First-principles data

Calculations on an O atom (of a hydroxyl; neighbours Zn at 2.00 Å (which has 5 O), Zn at 2.05 Å (4 O), In at 2.21 Å (5 O); H at 1.001 Å; 1.0 Å from the defect) at interstitial H (charge +1; as a hydroxyl; nearest metals Zn at 2.4 Å, Zn at 2.4 Å, In at 2.5 Å, Ga at 2.6 Å and Ga at 2.9 Å) in InGaZnO4 (amorphous, quench rate = 3 K/ps) with LAK on r²SCAN geometries (remark: such values missed their lab check; a learned potential made the glass; includes a lasting rearrangement of the glass) yield a quadrupole coupling C_Q of ¹⁷O of -4.19 MHz and a field-gradient asymmetry η of 0.30.